First-principles data

Crystal & Symmetry & Functional & Result \\
\hline
GaCr3MoSe8 & Cm & PBE & net magnetic moment μ 0.23 μB per atom \\
MoP2O8 & C2, no. 5 & r2SCANh & mean atomic volume 12.6 Å³ per atom \\
Rb2Mn3Se4 & Ibam, no. 72 & PBE & largest atom-resolved magnetic moment 3.94 μ_B; saturation magnetisation μ_0M_s 0.00 T; E(lowest non-FM order) − E(FM) -403 meV per magnetic atom \\
V5F12 & C2/m, no. 12 & r2SCAN+U & computed E_gap 0.46 eV \\